We ran DFT (PBEsol) on GeSi3C3Sn (P3m1) ((0001) plane strained biaxially by +3%) (remark: doubtful) and found that its ΔE vs. the undeformed cell is 19.25 meV atom⁻¹.
We ran PET-OMat-S (machine-learned potential) on SnPbSTe (R3m) ((11-20) plane strained biaxially by -1.2%) and found that its ΔE vs. the undeformed cell is 1.577 meV atom⁻¹ and its ⟨σ∥⟩ (tension positive) is -0.778 GPa.
When t-zirconia (uniaxial [110] strain of +3.6%, laterally clamped) is calculated with DFT (PBEsol), the ΔE vs. the undeformed cell is 19.19 meV atom⁻¹ and the uniaxial tensile stress (negative in compression) is 15.53 GPa.
When NiMoHf (Imma) ((001) plane strained biaxially by -0.5%) is calculated with SevenNet-0 (machine-learned potential), the ΔE vs. the undeformed cell is 0.345 meV atom⁻¹ and the ⟨σ∥⟩ (tension positive) is -0.675 GPa.
We ran revPBE+D3(BJ) on Se (selenium) (P3_121) ((0001) plane strained biaxially by +1.2%) and found that its ΔE vs. the undeformed cell is 0.871 meV atom⁻¹ and its ⟨σ∥⟩ (tension positive) is 0.484 GPa.
We ran MACE-MPA-0 (machine-learned potential) on a two-dimensional crystal of GaIn2Se3 (uniaxially strained by +1% along a shortest lattice vector) and found that its ΔE vs. the undeformed cell is 0.544 meV atom⁻¹ and its uniaxial membrane stress (negative in compression) is 0.498 N/m.
We ran DFT (PBE) on InAlAg2Te4 (I-4) ((001) plane strained biaxially by +1.6%) and found that its ΔE vs. the undeformed cell is 1.974 meV atom⁻¹ and its ⟨σ∥⟩ (tension positive) is 0.633 GPa.
When W3MoS4Se4 (Pmm2) (+2% biaxial strain in the (010) plane) is calculated with PBE+D3(BJ), the ΔE vs. the undeformed cell is 11.43 meV atom⁻¹ and the ⟨σ∥⟩ (tension positive) is 4.897 GPa.
When ScGe (scandium monogermanide) (Cmcm) ((100) plane strained biaxially by +0.5%) is calculated with MACE-MPA-0 (machine-learned potential), the ΔE vs. the undeformed cell is 0.519 meV atom⁻¹ and the ⟨σ∥⟩ (tension positive) is 0.857 GPa.
We ran PET-OMAD-S (machine-learned potential) on GeSiN2O (Cc) ((001) plane strained biaxially by -3%) and found that its ΔE vs. the undeformed cell is 15.24 meV atom⁻¹ and its ⟨σ∥⟩ (tension positive) is -6.369 GPa.
We ran PET-OMat-S (machine-learned potential) on WZr2HfF12 (R-3m) (uniaxial [1-100] strain of +1.5%, laterally clamped) and found that its ΔE vs. the undeformed cell is 1.513 meV atom⁻¹ and its uniaxial tensile stress (negative in compression) is 1.840 GPa.
We ran DFT (PBE) on Al2InN3 (P3m1) (uniaxial [11-20] strain of +3%) and found that its ΔE vs. the undeformed cell is 7.344 meV atom⁻¹ and its uniaxial tensile stress (negative in compression) is 6.228 GPa.
We ran MACE-MPA-0 (machine-learned potential) on δ-H3AlO3 ((001)-plane biaxial strain: +2%, cell clamped out of plane) and found that its ΔE vs. the undeformed cell is 4.183 meV atom⁻¹ and its ⟨σ∥⟩ (tension positive) is 4.581 GPa.
When NiPd (R-3m) ((0001) plane strained biaxially by -0.75%) is calculated with CHGNet 0.3.0 (machine-learned potential), the ΔE vs. the undeformed cell is 1.444 meV atom⁻¹ and the ⟨σ∥⟩ (tension positive) is -2.271 GPa.
We ran PET-OMAD-S+D3(BJ) (machine-learned potential) on WMoS4 (Cm) (-3.6% biaxial strain in the (100) plane, other dimensions held) and found that its ΔE vs. the undeformed cell is 47.53 meV atom⁻¹ and its ⟨σ∥⟩ (tension positive) is -13.94 GPa.
We ran PET-OMat-S (machine-learned potential) on Al2Cu3 (C2/m) ((001)-plane biaxial strain: +1.5%, cell clamped out of plane) and found that its ΔE vs. the undeformed cell is 4.659 meV atom⁻¹ and its ⟨σ∥⟩ (tension positive) is 3.699 GPa.
When Pb5S3Te2 (R-3m) (+0.8% biaxial strain in the (0001) plane) is calculated with DFT (PBE), the ΔE vs. the undeformed cell is 0.841 meV atom⁻¹ and the ⟨σ∥⟩ (tension positive) is 0.561 GPa.
When Gd2O2Se (P-3m1) (+1.5% uniaxial strain along [0001], other dimensions held) is calculated with SevenNet-l3i5+D3(BJ) (machine-learned potential), the ΔE vs. the undeformed cell is 2.134 meV atom⁻¹ and the uniaxial tensile stress (negative in compression) is 2.534 GPa.
We ran CHGNet 0.3.0 (machine-learned potential) on Sr2HfTiO6 (P4/mmm) (-1.5% biaxial strain in the (100) plane, other dimensions held) and found that its ΔE vs. the undeformed cell is 7.482 meV atom⁻¹ and its ⟨σ∥⟩ (tension positive) is -6.119 GPa.
We ran DFT (PBE) on HfSiO4 (Cmmm) (-2% biaxial strain in the (001) plane) and found that its ΔE vs. the undeformed cell is 12.46 meV atom⁻¹ and its ⟨σ∥⟩ (tension positive) is -9.581 GPa.
We ran SevenNet-0+D3(BJ) (machine-learned potential) on ZrHfBaCaO6 (Pm) (uniaxial [100] strain of +3%) and found that its ΔE vs. the undeformed cell is 6.156 meV atom⁻¹ and its uniaxial tensile stress (negative in compression) is 4.471 GPa.
When rock-salt RbF (Fm-3m) (-1% biaxial strain in the (110) plane) is calculated with DFT (PBE), the ΔE vs. the undeformed cell is 0.678 meV atom⁻¹ and the ⟨σ∥⟩ (tension positive) is -0.461 GPa.
When AlGaIn2N4 (Cm) (uniaxial [100] strain of +1.5%) is calculated with PET-OMAD-S (machine-learned potential), the ΔE vs. the undeformed cell is 1.775 meV atom⁻¹ and the uniaxial tensile stress (negative in compression) is 2.916 GPa.
When SiGe (Pmma) (+3.6% uniaxial strain along [001]) is calculated with DFT (PBE), the ΔE vs. the undeformed cell is 9.234 meV atom⁻¹ and the uniaxial tensile stress (negative in compression) is 3.848 GPa.